Simulation summary

r2SCAN+D3(BJ)-ATM predicts that a neutral Cs vacancy in CsHg2InTe4 (I222) (32-atom cell, from the pure elements) (remark: doubtful: it includes the strain energy of another functional's geometry) has a defect formation enthalpy ΔHf of 4.3 eV.

optB88-vdW gives a substitutional Pd impurity at the Ag site in ScAgGa (P-6m2) (16.7% Pd substitution) an electronic density of states near the Fermi level (within about 0.4 eV) of 0.647 states/eV per atom.

DFT-r2SCAN predicts that HfZr2PtAu2Al3 (Amm2) has a ΔHf of -0.9 eV atom⁻¹.

DFT (LDA) predicts that a substitutional Ga impurity at the Sn site (site 1 of 2) in Pb2Sn4S3Se3 (P2/m) (substituted fraction x = 1/8) (remark: doubtful: it includes the strain energy of another functional's geometry) has a substitutional energy of 0.2 eV.

DFT-HSE06 gives the (010) face of Ca3Cu4Si2 (C2/m) (8.0 Å slab) (remark: doubtful: it includes the strain energy of another functional's geometry) a γ_surf of 1.0 J m⁻².

DFT-r2SCAN gives the (11-20) surface of RbCrSe2 (P-3m1) (7.6 Å film) an E_vac − E_CBM of 3.0 eV.

PET-OMat-S+D3(BJ) (machine-learned potential) gives W3Se4STe (Cm) a ΔHf of -0.5 eV atom⁻¹.

DFT-HSE06 gives a substitutional Zn impurity at the Si site in Cu5Si (Cm) (substituted fraction x = 1/6) an electronic density of states near the Fermi level (within about 0.4 eV) of 0.217 states/eV per atom.

DFT-PBEsol gives a substitutional Pt impurity at the W site in WB (C2/c) (substituted fraction x = 1/14) a substitutional energy of 1.9 eV.

DFT-r2SCAN gives Cr substituting for B in AgBC4N4 (P-43m) (1 in 4) a net spin magnetic moment per cell of 3 μB and a maximum local spin moment of 2.470 μB.

HISS predicts that a neutral W-on-Ti antisite defect in TiW6 (R-3m) (simulation box of 28 atoms) has an electronic density of states near the Fermi level (within about 0.4 eV) of 0.310 states/eV per atom.

HSE12 predicts that Y2O2BrI (P4mm) has a conduction-band effective mass of 2.81 m₀.

MS1 gives La2Pd3Pt9Sb2 (I4/mmm) an electronic density of states near the Fermi level (within about 0.4 eV) of 0.390 states/eV per atom.

DFT-HSE06 gives Lu2Hf4C3N3 (P2/m) (remark: doubtful: it includes the strain energy of another functional's geometry) a ΔHf of -1.5 eV atom⁻¹.

DFT-PBEsol gives Ba3NF3 (P21/m) an aggregate shear-wave velocity VS of 2.003 km s⁻¹ and a θD from the mean sound velocity of 237.3 K.

DFT-HSE06 predicts that Rb2KTcO4 (I-4) has a computed lowest direct band-gap energy E_dir of 2.637 eV.